DFT results

Task: estimate the r²SCAN result for an O atom (bonded to 3 Ga; 3.51 Å from the defect) at interstitial H (charge +1; as a hydroxyl; nearest metals Ga at 2.3 Å, Ga at 2.4 Å, Ga at 2.6 Å, Zn at 2.6 Å and Zn at 3.0 Å) in amorphous Ga-Zn oxide (Ga:Zn = 2:1) (remark: such values missed their lab check; a learned potential made the glass).
Answer: ¹⁷O quadrupolar coupling constant C_Q 4.48 MHz and quadrupolar asymmetry parameter η_Q 0.59

Q: What does HSE06 on r²SCAN geometries give for an O atom (bonded to 2 In and 2 Ga at 1.84 to 2.23 Å) in amorphous mixed oxide of indium, gallium and zinc in the atomic proportions 3:2:1 (defect-free, quenched sample 6) (remark: such values missed their lab check; a learned potential made the glass)?
A: The ¹⁷O quadrupolar coupling constant C_Q is 2.32 MHz.

Task: estimate the HSE06 on r²SCAN geometries result for an O atom (bonded to 3 Ga at 1.83 to 1.89 Å) in amorphous Ga2O3 (defect-free, quenched sample 5) (remark: such values missed their lab check; a learned potential made the glass).
Answer: ¹⁷O quadrupolar coupling constant C_Q 4.46 MHz

Task: estimate the r²SCAN result for an O atom (bonded to 3 Ga; 2.92 Å from the defect) at an O vacancy holding one H (charge +1; as H on metal; the missing O was bonded to 1 In and 2 Ga; nearest metals Ga at 1.6 Å, In at 2.3 Å, Ga at 2.7 Å, Ga at 2.9 Å and Ga at 3.2 Å) in amorphous In-Ga oxide (In:Ga = 1:5) (remark: such values missed their lab check; a learned potential made the glass; includes a lasting rearrangement of the glass).
Answer: ¹⁷O quadrupolar coupling constant C_Q 5.44 MHz and quadrupolar asymmetry parameter η_Q 0.07

Task: estimate the HSE06 on r²SCAN geometries result for an O atom (bonded to 2 In and 1 Ga; 3.10 Å from the defect) at an O vacancy (charge 0; the missing O was bonded to 1 In and 2 Ga; nearest metals In at 1.5 Å, Ga at 1.9 Å, In at 3.2 Å, Ga at 3.2 Å and Ga at 3.4 Å) in amorphous In-Ga oxide (In:Ga = 2:1) (remark: such values missed their lab check; a learned potential made the glass; includes a lasting rearrangement of the glass).
Answer: ¹⁷O quadrupolar coupling constant C_Q 4.35 MHz

Task: estimate the HSE06 on r²SCAN geometries result for an O atom (bonded to 2 In and 1 Ga; 2.76 Å from the defect) at an O vacancy holding one H (charge +1; as H on metal; the missing O was bonded to 2 In and 2 Ga; nearest metals In at 2.1 Å, Ga at 2.2 Å, Ga at 2.4 Å, In at 2.5 Å and Zn at 2.9 Å) in amorphous In-Ga-Zn oxide (In:Ga:Zn = 2:3:1) (remark: such values missed their lab check; a learned potential made the glass).
Answer: ¹⁷O quadrupolar coupling constant C_Q 5.32 MHz

Task: estimate the r²SCAN result for an O atom (bonded to 1 In and 2 Ga; 3.71 Å from the defect) at interstitial H (charge +1; as a hydroxyl; nearest metals Ga at 2.4 Å, Ga at 2.4 Å, Zn at 2.4 Å, Ga at 2.8 Å and Zn at 3.1 Å) in amorphous mixed oxide of indium, gallium and zinc in the atomic proportions 1:4:1 (remark: such values missed their lab check; a learned potential made the glass).
Answer: ¹⁷O quadrupolar coupling constant C_Q 5.71 MHz and quadrupolar asymmetry parameter η_Q 0.22

Q: What does r²SCAN give for an O atom (of a hydroxyl; neighbours Zn at 1.96 Å (which has 4 O), In at 2.30 Å (6 O), In at 2.30 Å (5 O); H at 0.975 Å; 0.98 Å from the defect) at interstitial H (charge +1; as a hydroxyl; nearest metals In at 2.6 Å, Zn at 2.6 Å, In at 2.7 Å, In at 2.7 Å and In at 3.0 Å) in amorphous ternary oxide containing indium and zinc in a mole ratio of 2 to 1 (remark: such values missed their lab check; a learned potential made the glass; includes a lasting rearrangement of the glass)?
A: The ¹⁷O quadrupolar coupling constant C_Q is -5.69 MHz and the quadrupolar asymmetry parameter η_Q is 0.23.